Simulation summary

formula; space group; functional; result
Hf2Mn; P-3m1; r²SCAN; "average net Bader charge per Hf atom 0.45 e; average net Bader charge per Mn atom -0.91 e"
Cl₆NpPd; C2/m, no. 12; r2SCAN+rVV10; Np-projected spin moment magnitude from a calculation with spin-orbit coupling 2.68 μB